Computed values

At the HSE03 level, Hf3Si2 [P4/mbm] (-2% biaxial strain in the (110) plane) shows a density of states within about 0.2 eV of the Fermi level of 0.568 states/eV per atom, an energy relative to the unstrained cell of 13.70 meV/atom and a mean in-plane stress, positive in tension of -6.127 GPa.
At the WC level, Ti2VCu [P42/mmc] shows a density of states within about 0.2 eV of the Fermi level of 0.906 states/eV per atom.
At the DFT (PBEsol) level, Ti5In [P-62m] shows a density of states within about 0.2 eV of the Fermi level of 0.927 states/eV per atom, a shear modulus (Hill average) of 52.39 GPa, a Young's modulus (Hill average) of 137.1 GPa, an elastic constant C11 of 188.3 GPa, an elastic constant C12 of 88.73 GPa and an elastic constant C13 of 75.77 GPa.
According to optB86b-vdW, C54-TiSi2 (+2.4% uniaxial strain along [100], other dimensions held) has a density of states within about 0.2 eV of the Fermi level of 0.373 states/eV per atom.
At the DFT (PBEsol) level, NiVCaAs2 [I-4m2] (on the lattice of SrVNiAs2) shows a density of states within about 0.2 eV of the Fermi level of 0.559 states/eV per atom, a spin polarisation near the Fermi level of 59.84 % and a largest spin moment on one atom of 1.055 μB.
At the DFT-LDA level, HfTaNbC3 [Imm2] (-1.5% uniaxial strain along [100], other dimensions held) shows a density of states within about 0.2 eV of the Fermi level of 0.301 states/eV per atom.
According to LDA+SOC, RhBaGeSi2 [I4mm] has a density of states within about 0.2 eV of the Fermi level of 0.388 states/eV per atom.
At the LDA+SOC level, SnGe5 [Imm2] (+4.5% biaxial strain in the (010) plane) shows a density of states within about 0.2 eV of the Fermi level of 0.084 states/eV per atom.
According to HSEsol+SOC, Pd2LaBaP2 [P-3m1] (at 3 GPa) has a density of states within about 0.2 eV of the Fermi level of 0.206 states/eV per atom.
According to TASK, Bi2AsN [P4/mmm] has a density of states within about 0.2 eV of the Fermi level of 0.131 states/eV per atom.
At the DFT (r2SCAN) level, NiAs-type SnPt [P6_3/mmc] shows a density of states within about 0.2 eV of the Fermi level of 0.349 states/eV per atom and a mean Fermi velocity of 10.19 10⁵ m/s.
At the OFR2 level, AlNiRuTi [P4mm] (on the lattice of TiRuRhAl) shows a density of states within about 0.2 eV of the Fermi level of 0.541 states/eV per atom and a mean Fermi velocity of 3.024 10⁵ m/s.